According to r2SCAN meta-GGA, Mn2FeZn in P4mm, no. 99 has a largest sphere-integrated spin magnetic moment of 3.72 Bohr magnetons.
According to r2SCAN meta-GGA, MnPd6Ag in P4/mmm, no. 123 has a largest sphere-integrated spin magnetic moment of 4.18 Bohr magnetons.
At the r2SCAN meta-GGA level, Zr3Ti2Al4 in C2/m, no. 12 shows a largest sphere-integrated spin magnetic moment of 0.59 Bohr magnetons.
According to r2SCAN meta-GGA, AgCrTiS4 in I2_12_12_1, no. 24 has a largest sphere-integrated spin magnetic moment of 2.76 Bohr magnetons and an energy difference E_non-AM − EAM between the most stable non-altermagnetic and altermagnetic orders of -33 meV per magnetic atom.